With MACE-MPA-0 (machine-learned potential), we obtain for trigonal C3 Cr1 Si1 Ti1 (P3m1) (on the lattice of WTiSiC3) (remark: without LO-TO splitting) a top zone-centre optical mode of 573 cm⁻¹.